Computed values

Ga₂SeTeS [Cc, no. 9] / BLYP (remark: doubtful: it includes the strain energy of another functional's geometry) / ΔH_mix relative to Ga₂SeTe₂ (Imm2) and Ga₂SeS₂ (Imm2): 18.92 meV per atom
Ga₄Se₂TeS₃ [P1, no. 1] / HSE06 (remark: doubtful: it includes the strain energy of another functional's geometry) / ΔH_mix relative to Ga₂SeTe₂ (Imm2) and Ga₂SeS₂ (Imm2): 23.05 meV per atom